Calculated properties

H_i in diamond cubic Si in Fd-3m (charge -1) was studied in DFT-r2SCAN (remark: such values missed their lab check; one k-point can split like atoms by about 0.3 eV; the frozen core may make Si's shifts 10 to 20% too large), where its Si 2p initial-state CLS (binding-energy scale, perfect-crystal reference) of one atom at a distance of 1.7 Å from the defect centre equals -0.45 eV, its initial-state E_B(defective) − E_B(pristine) for Si 2p, averaged over 3 atoms 2.5 Å from the defect center equals -0.34 eV, its initial-state E_B(defective) − E_B(pristine) for Si 2p, averaged over 3 atoms 2.6 Å from the defect center equals -0.48 eV, its initial-state E_B(defective) − E_B(pristine) for Si 2p, averaged over 3 atoms 2.9 Å from the defect center equals -0.27 eV, its Si 2p initial-state CLS (binding-energy scale, perfect-crystal reference) of one atom at a distance of 4.2 Å from the defect centre equals -0.59 eV and its initial-state E_B(defective) − E_B(pristine) for Si 2p, averaged over 4 atoms 4.4 Å from the defect center equals -0.27 eV.

N on C's site in 4H-SiC in P63mc (4H polytype, charge +1, on the C site with 4 Si at 1.88 to 1.90 Å) was studied in DFT-r2SCAN (remark: such values missed their lab check; the frozen core may make Si's shifts 10 to 20% too large), where its initial-state E_B(defective) − E_B(pristine) for Si 2p, averaged over 4 atoms 1.9 Å from the defect center equals 1.04 eV.

O_N-O_i in β-Si3N4 in P6_3/m (charge -3, on the N site with 3 Si at 1.73 to 1.74 Å) was studied in DFT-r2SCAN (remark: such values missed their lab check; the frozen core may make Si's shifts 10 to 20% too large), where its Si 2p initial-state CLS (binding-energy scale, perfect-crystal reference) of one atom at a distance of 1.3 Å from the defect centre equals -2.14 eV, its Si 2p initial-state CLS (binding-energy scale, perfect-crystal reference) of one atom at a distance of 1.4 Å from the defect centre equals -1.80 eV, its Si 2p initial-state CLS (binding-energy scale, perfect-crystal reference) of one atom at a distance of 2.2 Å from the defect centre equals -2.72 eV, its Si 2p initial-state CLS (binding-energy scale, perfect-crystal reference) of one atom at a distance of 2.9 Å from the defect centre equals -1.38 eV and its Si 2p initial-state CLS (binding-energy scale, perfect-crystal reference) of one atom at a distance of 3.7 Å from the defect centre equals -1.54 eV.

Within DFT-r2SCAN, Nb_Si in α-quartz SiO2 (charge +1) (remark: such values missed their lab check; the frozen core may make Si's shifts 10 to 20% too large) is found to have an initial-state E_B(defective) − E_B(pristine) for Si 2p, averaged over 4 atoms 3.3 Å from the defect center of 1.01 eV.